We ran r2SCAN on HSE06 geometries on a N_O-Ca_Hf pair in baddeleyite-type HfO2 (charge 0, spin 1/2, on the O site with 3 Hf at a mean 2.08 Å, about C1 symmetry, nucleus: Hf with 6 O at 2.05 to 2.25 Å and 1 N at 2.40 Å, 2.4 Å from the atom with the most spin) and found that its N↑ − N↓ in the atom's Voronoi cell is 0.004 electrons.